Computed values

At the LAK + Boltzmann transport with a constant mean free path level, lanthanum rhodium silicide (La2Rh3Si5) (Ibam, No. 72) (r²SCAN geometry, c < a < b setting) (remark: not checked against measurements) shows a [ρ(B) − ρ(0)]/ρ(0) (orbital, B ⊥ J, mean of three axes, Bλ = 100 T nm) of 6.1 %, a [ρ(B) − ρ(0)]/ρ(0) (orbital, B ⊥ J, mean of three axes, Bλ = 1000 T nm) of 110 %, a three-axis-averaged longitudinal orbital magnetoresistance at Bλ = 100 T·nm of 3.1 % and a three-axis-averaged longitudinal orbital magnetoresistance at Bλ = 1000 T·nm of 39 %.
According to r2SCAN + Boltzmann transport with a constant mean free path, C2Cl5La4 (Immm, No. 71) (r2SCAN-relaxed structure, a < b < c) (remark: not checked against measurements; without dispersion, so weakly bound layers or chains may lie too far apart) has a [ρ(B) − ρ(0)]/ρ(0) (orbital, B ⊥ J, mean of three axes, Bλ = 100 T nm) of 0.88 %, a [ρ(B) − ρ(0)]/ρ(0) (orbital, B ⊥ J, mean of three axes, Bλ = 1000 T nm) of 52 %, a three-axis-averaged longitudinal orbital magnetoresistance at Bλ = 100 T·nm of 0.40 % and a three-axis-averaged longitudinal orbital magnetoresistance at Bλ = 1000 T·nm of 8.0 %.